{"formula": "Ho2CuB8O16", "sg": "Pbam, No. 55", "xc": "r2SCAN shifted to the HSE06 gap", "refractive index at 589 nm (along a)": 1.62, "refractive index at 589 nm (along b)": 1.70, "refractive index at 589 nm (along c)": 1.69}
{"formula": "LaSnF7", "sg": "P21", "xc": "r2SCAN shifted to the HSE06 gap", "refractive index at 589 nm (at 22° from a)": 1.45, "refractive index at 589 nm (along b)": 1.46, "refractive index at 589 nm (at 34° from c)": 1.47}
{"formula": "Ac2NTeF", "sg": "I-4m2, No. 119", "xc": "r2SCAN shifted to the HSE06 gap with spin–orbit coupling", "refractive index at 589 nm (across c)": 2.77, "refractive index at 589 nm (along c)": 2.65}
{"formula": "Mg14ZnCrO16", "sg": "Pmmm", "xc": "r2SCAN+U shifted to the HSE06 gap", "refractive index at 589 nm (along a)": 1.85, "refractive index at 589 nm (along b)": 1.74, "refractive index at 589 nm (along c)": 1.74}
{"formula": "NaLaI4", "sg": "P2/m", "xc": "r2SCAN+rVV10 shifted to the HSE06 gap", "refractive index at 589 nm (at 34° from a)": 2.05, "refractive index at 589 nm (along b)": 2.09, "refractive index at 589 nm (at 32° from c)": 2.13}
{"formula": "CaAgSeF", "sg": "P4/nmm, No. 129", "xc": "r2SCAN shifted to the HSE06 gap", "refractive index at 589 nm (across c)": 2.70, "refractive index at 589 nm (along c)": 2.55}
{"formula": "C16H14OS", "sg": "Pc", "xc": "r2SCAN+rVV10 shifted to the HSE06 gap", "refractive index at 589 nm (at 3° from c)": 1.70, "refractive index at 589 nm (along b)": 1.88, "refractive index at 589 nm (nearly perpendicular to the bc plane)": 2.10}
{"formula": "CsRb2K2ReO6", "sg": "C2/m, No. 12", "xc": "r2SCAN shifted to the HSE06 gap", "refractive index at 589 nm (along b)": 1.99, "refractive index at 589 nm (at 19° from a)": 2.00, "refractive index at 589 nm (at 37° from c)": 2.06}
{"formula": "Cs2BaPa2O7", "sg": "I4/mmm, No. 139", "xc": "r2SCAN shifted to the HSE06 gap with spin–orbit coupling", "refractive index at 589 nm (across c)": 1.90, "refractive index at 589 nm (along c)": 1.95}
{"formula": "C22H24Cl2N2O4", "sg": "P-1, No. 2", "xc": "r2SCAN+rVV10 shifted to the HSE06 gap", "refractive index at 589 nm (at 39° from c)": 1.66, "refractive index at 589 nm (at 45° from a)": 1.76, "refractive index at 589 nm (at 43° from b)": 2.09}
{"formula": "KNiPaO4", "sg": "Imma, No. 74", "xc": "r2SCAN+U shifted to the HSE06 gap", "refractive index at 589 nm (along a)": 1.88, "refractive index at 589 nm (along b)": 2.00, "refractive index at 589 nm (along c)": 1.98}
{"formula": "Ba6Bi2Te3O18", "sg": "Immm, No. 71", "xc": "r2SCAN shifted to the HSE06 gap with spin–orbit coupling", "refractive index at 589 nm (along a)": 2.18, "refractive index at 589 nm (along b)": 2.18, "refractive index at 589 nm (along c)": 2.17}
{"formula": "NdAlGe2O7", "sg": "P21/c", "xc": "r2SCAN shifted to the HSE06 gap", "refractive index at 589 nm (at 56° from a)": 1.80, "refractive index at 589 nm (at 28° from c)": 1.81, "refractive index at 589 nm (along b)": 1.85}
{"formula": "Ac2NI2Cl", "sg": "Ibam, No. 72", "xc": "r2SCAN+rVV10 shifted to the HSE06 gap", "refractive index at 589 nm (along a)": 2.27, "refractive index at 589 nm (along b)": 2.28, "refractive index at 589 nm (along c)": 2.32}
{"formula": "Ca2NpO5", "sg": "Cmcm", "xc": "r2SCAN shifted to the HSE06 gap", "refractive index at 589 nm (along a)": 1.86, "refractive index at 589 nm (along b)": 1.89, "refractive index at 589 nm (along c)": 1.95}
{"formula": "BiMnFeAmO6", "sg": "P21, No. 4", "xc": "r2SCAN+U shifted to the HSE06 gap", "refractive index at 589 nm (at 28° from c)": 2.89, "refractive index at 589 nm (at 29° from a)": 2.94, "refractive index at 589 nm (along b)": 3.03}
{"formula": "CuSe2Cl", "sg": "P21/c, No. 14", "xc": "r2SCAN+rVV10 shifted to the HSE06 gap", "refractive index at 589 nm (at 38° from c)": 2.97, "refractive index at 589 nm (along b)": 3.53, "refractive index at 589 nm (at 11° from a)": 4.31}
{"formula": "Ni4O(PO4)2", "sg": "P21/c", "xc": "r2SCAN+U shifted to the HSE06 gap", "refractive index at 589 nm (along b)": 1.83, "refractive index at 589 nm (nearly perpendicular to the bc plane)": 1.84, "refractive index at 589 nm (at 4° from c)": 1.85}
{"formula": "Tb2SnI2", "sg": "R-3m, No. 166", "xc": "r2SCAN+rVV10 shifted to the HSE06 gap", "refractive index at 589 nm (across c)": 1.43, "refractive index at 589 nm (along c)": 3.26}
{"formula": "C9H11CdCl2NO6", "sg": "P-1, No. 2", "xc": "r2SCAN+rVV10 shifted to the HSE06 gap", "refractive index at 589 nm (at 29° from c)": 1.57, "refractive index at 589 nm (at 21° from b)": 1.81, "refractive index at 589 nm (nearly perpendicular to the bc plane)": 1.88}
{"formula": "Nb2Ir2InSb", "sg": "I-42d", "xc": "r2SCAN shifted to the HSE06 gap", "refractive index at 589 nm (across c)": 5.76, "refractive index at 589 nm (along c)": 6.02}
{"formula": "C24H32N10O10Zn", "sg": "P-1, No. 2", "xc": "r2SCAN+rVV10 shifted to the HSE06 gap", "refractive index at 589 nm (at 22° from c)": 1.51, "refractive index at 589 nm (at 34° from a)": 1.85, "refractive index at 589 nm (at 8° from b)": 2.01}
{"formula": "Ba2V2O7", "sg": "P-1, No. 2", "xc": "r2SCAN shifted to the HSE06 gap", "refractive index at 589 nm (at 41° from c)": 1.93, "refractive index at 589 nm (at 42° from b)": 1.96, "refractive index at 589 nm (at 49° from c)": 1.99}
{"formula": "C16H18NPS2", "sg": "P-1, No. 2", "xc": "r2SCAN+rVV10 shifted to the HSE06 gap", "refractive index at 589 nm (nearly perpendicular to the bc plane)": 1.77, "refractive index at 589 nm (at 20° from b)": 1.87, "refractive index at 589 nm (at 23° from c)": 1.98}
{"formula": "RbAgPuCl5", "sg": "C2/c, No. 15", "xc": "r2SCAN+rVV10 shifted to the HSE06 gap", "refractive index at 589 nm (at 18° from a)": 1.70, "refractive index at 589 nm (at 37° from c)": 1.71, "refractive index at 589 nm (along b)": 1.72}
{"formula": "CsRbK2Sb2O5", "sg": "Cm, No. 8", "xc": "r2SCAN shifted to the HSE06 gap", "refractive index at 589 nm (at 18° from a)": 1.78, "refractive index at 589 nm (at 27° from c)": 1.86, "refractive index at 589 nm (along b)": 1.86}
{"formula": "LiMnF4", "sg": "P21/c", "xc": "r2SCAN+U shifted to the HSE06 gap", "refractive index at 589 nm (nearly perpendicular to the ab plane)": 1.56, "refractive index at 589 nm (along b)": 1.59, "refractive index at 589 nm (at 8° from a)": 1.62}
{"formula": "SrSnO3", "sg": "R-3c, No. 167", "xc": "r2SCAN shifted to the HSE06 gap", "refractive index at 589 nm (across c)": 1.97, "refractive index at 589 nm (along c)": 1.94}
{"formula": "Tl2MoCl6", "sg": "I4/mmm, No. 139", "xc": "r2SCAN+U+rVV10 shifted to the HSE06 gap", "refractive index at 589 nm (across c)": 2.55, "refractive index at 589 nm (along c)": 2.20}
{"formula": "C4H6N4", "sg": "C2/c", "xc": "r2SCAN+rVV10 shifted to the HSE06 gap", "refractive index at 589 nm (at 14° from a)": 1.55, "refractive index at 589 nm (along b)": 1.95, "refractive index at 589 nm (at 28° from c)": 2.15}
{"formula": "C15H10N2O2S", "sg": "Cc, No. 9", "xc": "r2SCAN+rVV10 shifted to the HSE06 gap", "refractive index at 589 nm (at 23° from a)": 1.73, "refractive index at 589 nm (along b)": 1.84, "refractive index at 589 nm (at 43° from c)": 2.03}
{"formula": "(H3O)2SiF6·2H2O", "sg": "P21/c", "xc": "r2SCAN+rVV10 shifted to the HSE06 gap", "refractive index at 589 nm (along b)": 1.38, "refractive index at 589 nm (at 4° from c)": 1.39, "refractive index at 589 nm (nearly perpendicular to the bc plane)": 1.40}